Simulation summary

formula	space group	theory	wavenumber of the lowest-lying optical phonon at the Brillouin zone centre (negative if imaginary) [cm^-1]	electron-phonon coupling constant λ	electron mean free path at 300 K [nm]
orthorhombic PtPd5GeSi2	Amm2	DFT (PBEsol)	46.19	0.307	9.900